Calculated properties

Within DFT (PBEsol), In3Co3Ir3HfLu2 (space group Imm2) (remark: not the ground state) is found to have a total magnetic moment per atom of 0.10 μB per atom.

Within HSE06 hybrid DFT, NiCu (space group Pm-3m) is found to have a total magnetic moment per atom of 0.33 μB per atom.

L12 Ni3Au was studied in r2SCAN+SOC, where its total magnetic moment per atom equals 0.52 μB per atom. When Ni0.75Au0.25 (alloy, Fm-3m) is measured, the saturation moment per atom is 0.32 μB (quenched solid solution, from saturation magnetisation extrapolated to 0 K).

MnCa2O3 (space group Immm) was studied in DFT-LDA, where its total magnetic moment per atom equals 0.53 μB per atom.

MnVZr2 (space group R-3m) was studied in v2-sregTM, where its total magnetic moment per atom equals 0.00 μB per atom.

Nd3InN (space group Pm-3m) was studied in r2SCAN meta-GGA, where its total magnetic moment per atom equals 2.14 μB per atom.

Within HSE06 hybrid DFT, stranskiite (Zn2CuAs2O8) is found to have a total magnetic moment per atom of 0.08 μB per atom.

Within DFT (PBEsol), Ba3FeBi2O9 (space group P-3m1) (at 1.5 GPa) is found to have a total magnetic moment per atom of 0.23 μB per atom.